First-principles data

Crystal	Space group	Functional	Formation enthalpy [eV per atom]
RuTa5B4	Pmmn	DFT (PBE)	-0.70
EuRb4Si2Te6	C2	DFT (PBE)	-0.87